We ran r2SCAN on LaPd₆Ga₄ (#187) and found that its DOS at E_F is 0.45 per eV per atom.
We ran r2SCAN on Nb₂Fe₃Zn (#194) and found that its DOS at E_F is 0.84 per eV per atom.